Calculated properties

With r²SCAN molecular dynamics, we obtain for the recoil ejection of HfCl from the surface of reconstructed bare m-HfO2 (001), with O swapped for 2 Cl at 2.8 nm⁻² (HfCl with its bridging ligands kicked collectively along the outward normal, 4 Hf–O + 1 Hf–Cl + 1 Cl–Hf bonds to the surface, Hf depth 3.39 Å below the top atom, cell area 1.06 nm², 0 K) (remark: not checked against measurements) an estimated final outward KE of escaped HfCl2O following a recoil of 29.64 eV of 14.03 eV.